r²SCAN+rVV10 gives TcVTe in F-43m an energy of formation of -0.09 eV per atom.
r²SCAN predicts that BaGaO3 in Cmcm has a density of 6.15 g/cm³, an energy above competing phases of 183 meV/atom and a cohesive energy of 4.84 eV/atom.
r²SCAN gives BeZnS<sub>2</sub> in Pmn2<sub>1</sub> an energy of formation of -1.08 eV per atom.
r²SCAN gives WHf<sub>6</sub>O<sub>6</sub>N<sub>6</sub> in R-3 a net moment of 0.00 μB per atom.
r²SCAN predicts that MgLiB<sub>3</sub> in R-3m has a shear modulus of 49 GPa and a Young's modulus of 116 GPa.
phonons alone in r²SCAN, at 300 K predicts that YGaAl in P-6m2 (spin-orbit: if heavy) has a phonon-limited resistivity at 300 K in r2SCAN, with any correction for spin-orbit coupling of 21.49 μΩ cm and a mean free path of electrons at 300 K in r2SCAN, with any correction for spin-orbit coupling of 7.5 nm.
r²SCAN gives ReCaB<sub>4</sub> in Pbam an energy of formation of -0.44 eV per atom.
HSE06 gives GaTlCs<sub>2</sub>Te<sub>4</sub> in C2/c a calculated band gap of 1.41 eV.
r²SCAN predicts that AlCuOTe in P4/nmm has a density of 6.14 g/cm³, an energy above competing phases of 462 meV/atom, a cohesive energy of 4.23 eV/atom and a states at Fermi level of 0.24 per eV per atom.
r²SCAN gives Sc<sub>6</sub>YSe<sub>8</sub> in Fm-3m a width of the clear window above the lowest plasmon of 0.00 eV, a width of the hyperbolic range of photon energy of 0.00 eV, a chroma C* of 33, a lightness L* of 36, a redness a* of 12 and a yellowness b* of -31.
HSE06 predicts that Ru2Te3Se in P21 has an energy of formation of -0.56 eV per atom.
r²SCAN predicts that In<sub>2</sub>PtMo<sub>3</sub>Nb<sub>6</sub> in P4<sub>2</sub>/mmc has a volume of 17.5 Å³ per atom.
r²SCAN+rVV10 gives Rb4Pt in Cmcm (remark: with spin-orbit coupling) an energy above competing phases of 82 meV/atom.
perturbation theory (r²SCAN) gives ScSbTe3 in Fddd (temperature: 600, bands: hse06, carriers: holes, doping: 19) an electronic permittivity, as AMSET was given it of 14.7.
r²SCAN+U predicts that the MnLiNa<sub>2</sub>F<sub>5</sub>(100) surface in Ima2 has an ionization potential of 4.50 eV.
r²SCAN+U predicts that AuCu<sub>8</sub>Ag<sub>3</sub>O<sub>6</sub> in C2/m has a lattice thermal conductivity along a at 300 K by the Boltzmann equation in r2SCAN+U of 1.34 W/(m K), a lattice thermal conductivity along b at 300 K by the Boltzmann equation in r2SCAN+U of 1.15 W/(m K), a lattice thermal conductivity along c at 300 K by the Boltzmann equation in r2SCAN+U of 0.94 W/(m K), a lattice thermal conductivity in its best direction at 300 K by the Boltzmann equation in r2SCAN+U of 1.35 W/(m K), a free path beyond which half of the heat is carried at 300 K by the Boltzmann equation in r2SCAN+U of 2.4 nm and a mean lattice thermal conductivity with one isotope of each element at 300 K by the Boltzmann equation in r2SCAN+U of 1.15 W/(m K).
r²SCAN+rVV10 predicts that SnCuAgTe<sub>3</sub> in P2<sub>1</sub>/m has a volume of 26.0 Å³ per atom.
r²SCAN gives scheelite-type CrSrO<sub>4</sub> a net moment of 0.00 μB per atom.
r²SCAN, of the electrons alone, at long wavelengths gives Sr4GeSiB4O14 in P1 a birefringence of 0.038 and a refractive index of 1.712.
r²SCAN+D4 gives TeSeO<sub>4</sub> in P4<sub>2</sub>/n a net moment of 0.00 μB per atom.
r²SCAN+rVV10 predicts that the Sn<sub>5</sub>S<sub>6</sub>(001) surface in C2/m has a surface energy of 0.31 J/m².
r²SCAN+rVV10 predicts that CsRuC<sub>3</sub>N<sub>3</sub> in P4bm has a scattering efficiency of the strongest Raman line between 1800 and 2800 cm⁻¹ of 2182.6 10⁻⁹ per cm and steradian.
phonons at Γ and the response to a field (r²SCAN) predicts that NbSr<sub>2</sub>Li<sub>3</sub>P<sub>4</sub> in P-3m1 (temperature: 900, bands: hse06, carriers: holes, doping: 19) has a static permittivity, as AMSET was given it of 15.4 and a polar phonon's effective energy of 30 meV.
Kwant, on bands from HSE06 with spin-orbit coupling gives chalcopyrite BeSiAs<sub>2</sub> a peak forward tunnelling current of -3.9 log₁₀ of A/cm², a tunnelling resistance at zero bias of 1.9 log₁₀ of Ω cm² and a tunnelling current at a reverse bias of 0.3 V of -0.8 log₁₀ of A/cm².